Calculated properties

We ran RPBE-D3//r2SCAN+rVV10 on EtSH adsorbed on AlN(0001), with OH on three in four of the top Al atoms and H2O on the rest (molecular adsorption, coverage 1.00 nm⁻²) (remark: not checked against measurements; the slab has an unscreened polarization field; the surface is metastable, as it has a lower form) and found that its E_ads (negative for stable adsorption) is -0.43 eV. We ran ωB97M-V//ωB97X-D3(BJ) on the gas-phase dissociative ionization e⁻ + Pt(OH)(Me-amd) → Pt(OH) + Me-amd⁺ (rearranged) + 2 e⁻ (Me-amd: N,N'-dimethylacetamidinato) (remark: not checked against measurements) and found that its thermochemical onset at 0 K is 11.96 eV. When an O atom (bonded to 4 Zn; 1.68 Å from the defect) at interstitial H (charge +1; as a hydroxyl; nearest metals Zn at 2.3 Å, Zn at 2.4 Å, Zn at 2.4 Å, Ga at 2.6 Å and Zn at 3.1 Å) in amorphous gallium-zinc oxide (1:5 Ga:Zn) is calculated with HSE06 on r2SCAN geometries (remark: such values missed their lab check; a learned potential made the glass; includes a lasting rearrangement of the glass), the C_Q(¹⁷O) is 3.17 MHz. When interstitial oxygen near the interface between amorphous Al2O3 and the underlying amorphous SiO2 (depth of 5.5 Å in amorphous SiO2 from interface 1, 2 Si neighbor(s) in charge state +1, 2 Si neighbor(s) in charge state -2) is calculated with TASK (remark: one site in one model; one charge is only metastable; the defect moves or rebonds away from this site; not converged with the cell's size; the same calculation in HSE06 missed its lab check), the (+1/0) charge transition level above the a-Al2O3 VBM is -0.11 eV. We ran PBEsol on r2SCAN+rVV10 geometries on an unsupported 6-cation-layer (001) slab cleaved from ferroelectric o-ZrO2 (Pca21) (polar axis along c, 1×2 supercell (53 Å²) with 2 OH⁻ adsorbed on the positive surface and 2 H⁺ on the negative surface, 2 Nd substituting for Zr and 1 oxygen vacancy, dopants in the outermost cation layer of the positive polar surface) (remark: the same calculation in r2SCAN+rVV10 missed its lab check; includes a lasting rearrangement of the host; includes a rearrangement of a face with the dopants in the middle) and found that its dopant segregation energy referenced to the mid-film site, negative when segregation is favored is -0.430 eV per Nd. We ran ωB97M-V/SMD//B3LYP-D4 on the first transition state in the aqueous oxidation of the Ge-Si bond of Ge(SiH3)2(OH)-SiH3 (a cluster model of SiGe) by ClO⁻ (3 further explicit waters, etchant at 1 mol/L, multistep oxidation; at this point: Si-O forms) and found that its WBI(Ge–Si_leaving) is 0.94, its IAO charge on the central Ge atom is 0.30 e and its IAO atomic charge on the departing Si atom is 0.46 e. When the reaction O-Co(C5H5)* + NH3 → O-Co(NH2)* + CpH (co-reactant's ligand exchange; following O-H* + CoCp2 → O-Co(C5H5)* + CpH; the grafted Co is bonded to one O and one OH of the surface) on α-cristobalite SiO2(101) with 4.9 single Si-OH groups per nm² (periodic surface cell, 1.63 nm²) is calculated with r2SCAN+rVV10 (remark: the reference surface isn't in its lowest form), the Co-N internuclear distance across the new bond in the optimized product structure is 1.81 angstrom and the H-O internuclear distance across the new bond in the optimized product structure is 0.97 angstrom. We ran ωB97M-V/SMD//B3LYP-D4 with 12 explicit outer waters on the [Ni(C2H8N2)3]²⁺ complex in water (octahedral, triplet, ligand bound by 6 amine N; ligand, in any protonation state: ethylenediamine) and found that its Σq_IAO(outer H2O) is 0.12 e. When the reaction SiH2Cl* → SiHCl* + H* (decomposition of an adsorbed fragment; the group's H moves to a surface Si atom that is three or more bonds from its site, and its Si atom bonds to a surface Si atom that is two bonds from its site) at the two atoms of one dimer (Si-SiH2Cl and Ge-Cl) on Si(001) 2×1 surface without co-adsorbates (periodic surface cell, 2.36 nm²) is calculated with transition-state theory on rev-vdW-DF2//r2SCAN+rVV10 (remark: r2SCAN+rVV10 missed its lab check on barriers; a bare dimer is flat rather than buckled in some state; a spin crossing wasn't calculated; its electronic state is in doubt; may be too high, as neighbouring dimers tilt alike at a saddle; the reference surface relaxed to a lower form), the base-10 logarithm of the barrier-crossing rate constant in s⁻¹ at 400 °C is 5.5. When a single Co adatom at a B step (with a triangular microfacet) of Ni(111) is calculated with transition-state theory on RPBE (remark: the same calculation in r2SCAN+rVV10 missed its lab check on barriers; the adatom is metastable, as it's lower once it enters or rearranges the surface; the prefactor is assumed, and may be tenfold off; only a scale, as the barrier is under 3 kT), the frequency per pathway of exchange descent at the step edge at 400 °C is 1.3e+11 s⁻¹. When the metathesis reaction ScBr3 + In(CH3)3 → Sc(CH3)Br2 + In(CH3)2Br in the gas phase is calculated with collision-limit rate theory on r2SCAN-D4//ωB97X-D3(BJ) (remark: not checked against measurements; no saddle was found, and the real rate may be far lower; the pair may be trapped as a complex), the upper bound on log10(k∞/cm³ molecule⁻¹ s⁻¹) at 100 °C is -14.2, the upper bound on log10(k∞/cm³ molecule⁻¹ s⁻¹) at 200 °C is -13.0, the upper bound on log10(k∞/cm³ molecule⁻¹ s⁻¹) at 300 °C is -12.2 and the upper bound on log10(k∞/cm³ molecule⁻¹ s⁻¹) at 400 °C is -11.6. When the asymmetric 61.9° grain boundary (1 -5 5)/(-7 -1 1) (Σ17) in L12 Al3Li is calculated with r2SCAN, the excess volume per area, ΔV/A is 0.25 angstrom.